Computed values

PBEsol predicts that ordered In$_{0.5}$Ga$_{0.5}$Se$_{0.75}$Te$_{0.125}$S$_{0.125}$ (space group Amm2, #38) (remark: doubtful: the cell and its end members may not have kept one structure) has an excess enthalpy over a mechanical mixture of Fmm2 In$_{2}$Ga$_{2}$Se$_{3}$Te and Fmm2 In$_{2}$Ga$_{2}$Se$_{3}$S of 1.141 meV/atom.